Crystal & Space group & Case & experiment & Theory & Calculated energy gap [eV] \\
\hline
NaO6RuSr3 & R-3c & - & - & HSE06 & 2.93 \\
β-NaFeO2-type GaLiS2 & - & - & band gap 4.15 eV & QSGW & 5.55 \\
CuLaSiTa & Amm2 & - & - & r2SCAN & 0.00 \\
MgMn2MoO6 & P1 & - & - & r2SCAN+U & 1.50 \\
K3MnGa2O6(OH)4 & Cm & - & - & HSE06 & 1.53 \\
AuMnNbS4 & I222 & - & - & r2SCAN+rVV10 & 1.00 \\
As4F7Zr4 & C2/m & nonmagnetic calculation & - & r2SCAN+rVV10 & 0.00 \\
AlGaMnSeTe3 & P3m1 & - & - & r2SCAN+rVV10 & 0.00 \\
InAlO3 & P31c & no spin & - & r2SCAN+U & 3.12 \\
FeLi2O12P4 & Pnma & - & - & HSE06 & 4.47 \\
Ga2Mg2S5 & P-3m1 & - & - & HSE06 & 2.37 \\
Br12Cl12Cs7KMn4Tl4 & C2 & - & - & HSE06 & 0.91 \\
Al3LaTe6 & C2/m & - & - & r2SCAN+rVV10 & 1.53 \\
FeMn3Ti2 & R-3m & - & - & r2SCAN & 0.00 \\
Fe3Co5 & P4/mmm & - & - & r2SCAN & 0.00 \\
TaMo2O6 & P42nm & - & - & HSE06 & 1.05 \\